Computed values

With r2SCAN+rVV10//rev-vdW-DF2, we obtain for CH3CHOH adsorbed on Ru(0001) precovered with 1.9 chd per nm² (1.59 nm² cell, chd: 1,3-cyclohexadiene) (remark: the same calculation in rev-vdW-DF2 missed its lab check on clean surfaces; the clean surface's cell may differ in width) an adsorption energy relative to that on the clean surface (positive = destabilized) of 0.32 eV.

With rev-vdW-DF2, we obtain for COOH on Mo(110) in the presence of preadsorbed EtCp (2.3 ligands/nm²) (1.75 nm² surface supercell) (remark: this method missed its lab check on clean surfaces; the clean surface's cell may differ in width) an adsorption energy relative to that on the clean surface (positive = destabilized) of 0.29 eV.